NaCu2Br3 [Cmcm] | DFT (r2SCAN) | E_f -0.86 eV per atom
BiNbTe4 (bismuth niobium telluride) [Imma] | LAK (remark: doubtful: it includes the strain energy of another functional's geometry) | E_f -0.20 eV per atom
HgIn2Te4 (mercury indium telluride) [Aem2] | PET-OMat-S (machine-learned potential) | E_f -0.30 eV per atom
intermetallic La6PbSn [P4/mmm] | DFT-PBEsol (remark: doubtful: it includes the strain energy of another functional's geometry) | E_f -0.46 eV per atom
Ga1 O7 Sc1 Si2 [C2] | DFT-PBEsol | E_f -2.84 eV per atom
Ga4Se3S [P3m1] | DFT (LDA) | E_f -0.61 eV per atom
CaHfCo5Ni5 [Cmm2] | DFT (LDA) | E_f -0.08 eV per atom
GaAlSe3 (gallium aluminum selenide) [Cm] | DFT-PBEsol | E_f -0.62 eV per atom